Simulation summary

crystal & symmetry & system & expt. & theory & remark & result \\
\hline
hexagonal Ni$_{2}$In & P6$_{3}$/mmc, No. 194 & - & - & PBEsol & - & formation energy -0.05 eV/atom \\
Fe$_{2}$CoNi & P3m1, No. 156 & - & - & MACE-MPA-0 (machine-learned potential) & - & elastic constant C44 40.96 GPa; Poisson's ratio (Hill average) 0.362; longitudinal speed of sound in a polycrystal 5.245 km/s; transverse speed of sound in a polycrystal 2.438 km/s; elastic Debye temperature 360.9 K \\
RuCoPtSi$_{6}$ & P$\bar{3}$m1, No. 164 & P$\bar{3}$m1-type order, 33% pairs of dissimilar atoms & - & PBEsol & - & density of states within about 0.4 eV of the Fermi level 0.343 states/eV per atom; energy relative to the P3m1 order 1.601 meV/atom \\
Zn$_{3}$SeTe$_{2}$ & I$\bar{4}$m2, No. 119 & under uniaxial strain of +2.4% in the [001] direction, other dimensions fixed & - & PBE0@PBE & - & calculated smallest direct gap 2.548 eV \\
Sr$_{2}$CaTi$_{2}$O$_{7}$ & I4mm, No. 107 & (100)-plane biaxial strain: +0.75% & - & PBE & - & hole mass (harmonic mean over directions) 1.380 m_e; energy relative to the unstrained cell 1.169 meV/atom; mean in-plane stress, positive in tension 2.163 GPa \\
PdTaNbTe$_{6}$ & - & two-dimensional structure & - & PBEsol & doubtful & density of states within about 0.2 eV of the Fermi level 0.254 states/eV per atom \\
FePt3 & P4/mmm & at 3 GPa & FePt3 (Cu3Au type, Pm-3m) at ambient pressure: ordered moment 3.3 μB (for Fe, atomically ordered, neutron diffraction) & PBEsol & - & density of states within about 0.4 eV of the Fermi level 0.892 states/eV per atom; largest spin moment on one atom 3.289 μB \\
AuBe5-type HfNi$_{5}$ & - & -3% uniaxial deformation along [110] & - & SevenNet-0 (machine-learned potential) & - & energy relative to the unstrained cell 6.802 meV/atom; uniaxial stress, positive in tension -5.923 GPa \\